Calculated properties

1. Zr₂Sn₃S₁₀ (P3̄m1): r2SCAN+D3(BJ) a-axis length 3.664 angstrom, unit cell dimension c 29.52 angstrom
2. Cu6SnWSe8 (F-43m), Pd substituting for Cu, 1 in 24: r²SCAN a-axis length 11.30 angstrom, average distance from the dopant site to its 4 nearest neighbors 2.509 angstrom, relative change in mean atomic volume 0.285 %
3. Hf₂CoN₂ (I4/mmm): GGA-PBEsol a-axis length 3.134 angstrom, unit cell dimension c 11.61 angstrom, crystallographic density D_x 12.93 g/cm3, ⟨d_NN⟩ 2.031 angstrom, separation of the closest pair of atoms 1.914 angstrom
4. Zr8Ti15VMo8 (I4mm): r²SCAN a-axis length 9.122 angstrom, unit cell dimension c 13.81 angstrom
5. CaSn₂Te₃ (P3̄m1): HSE a-axis length 4.513 angstrom, unit cell dimension c 11.11 angstrom, crystallographic density D_x 5.597 g/cm3, ⟨d_NN⟩ 3.191 angstrom, separation of the closest pair of atoms 3.184 angstrom
6. PbCd₃S₄ (Cm), point defect N_S (next to 3 Cd), 1 of 16 replaced: r²SCAN a-axis length 14.90 angstrom, length of lattice vector b 4.225 angstrom, unit cell dimension c 6.916 angstrom, average distance from the dopant site to its 3 nearest neighbors 2.225 angstrom, relative change in mean atomic volume -1.918 %
7. ilmenite-type zinc metasilicate, point defect Pb_Zn, 1 of 14 replaced: HSE a-axis length 4.768 angstrom, unit cell dimension c 14.10 angstrom, average distance from the dopant site to its 3 nearest neighbors 2.225 angstrom, relative change in mean atomic volume 3.123 %
8. Nb₂Ni₉Cu (P4/mmm), point defect Co_Cu, 1 of 4 replaced: r²SCAN a-axis length 3.610 angstrom, unit cell dimension c 10.68 angstrom, average distance from the dopant site to its 12 nearest neighbors 2.504 angstrom, relative change in mean atomic volume 0.056 %
9. LiIrBi₂O₆ (R3), point defect Sb_Bi (site 2 of 2), 1 of 6 replaced: r²SCAN a-axis length 5.546 angstrom, unit cell dimension c 14.19 angstrom, average distance from the dopant site to its 6 nearest neighbors 2.065 angstrom, relative change in mean atomic volume -0.176 %
10. Mg₂RhAl₃ (R3̄m), point defect Co_Rh, 1 of 4 replaced: r²SCAN a-axis length 5.267 angstrom, unit cell dimension c 12.34 angstrom, average distance from the dopant site to its 6 nearest neighbors 2.506 angstrom, relative change in mean atomic volume -1.046 %
11. K₂LaRuO₆ (Fm3̄m): r²SCAN a-axis length 8.488 angstrom
12. KYSiS4 (P21), Ba substituting for Y, 1 in 4: r²SCAN a-axis length 6.620 angstrom, length of lattice vector b 6.531 angstrom, unit cell dimension c 8.729 angstrom, average distance from the dopant site to its 7 nearest neighbors 3.148 angstrom, relative change in mean atomic volume 3.281 %
13. In₆P₅As (P4̄m2), point defect Se_P (site 3 of 3), 1 of 10 replaced: r²SCAN a-axis length 4.234 angstrom, unit cell dimension c 17.95 angstrom, average distance from the dopant site to its 4 nearest neighbors 2.734 angstrom, relative change in mean atomic volume 2.356 %
14. In₂GaTe₃ (P3̄m1): r²SCAN a-axis length 4.334 angstrom, unit cell dimension c 10.60 angstrom
15. MgMoN2 (P63/mmc), Sn substituting for Mo, 1 in 8: r²SCAN a-axis length 2.943 angstrom, unit cell dimension c 10.52 angstrom, average distance from the dopant site to its 6 nearest neighbors 2.178 angstrom, relative change in mean atomic volume 2.242 %
16. Mg₂Cd₃HgTe₆ (P3m1): r²SCAN a-axis length 4.623 angstrom, unit cell dimension c 22.56 angstrom